crystal	space group	functional	stiffness matrix element C13 [GPa]	stiffness matrix element C33 [GPa]	stiffness matrix element C44 [GPa]	free-carrier plasma energy averaged over all directions [eV]	basal-plane Drude plasma energy ħω_p [eV]	c-axis Drude plasma frequency [eV]
tetragonal tantalum diarsenide (TaAs<sub>2</sub>)	I4/mmm	DFT (PBEsol)	93.28	282.5	79.60	8.232	8.347	7.999